[r2SCAN] BaBi2B4O10 [P21/c]: convex hull distance ΔE_hull = 0.0 meV atom⁻¹, cohesive energy of the solid = 5.91 eV/atom, crystallographic density D_x = 6.37 g/cm^3, formation energy E_f calculated with spin–orbit coupling (SOC) = -2.334 eV/atom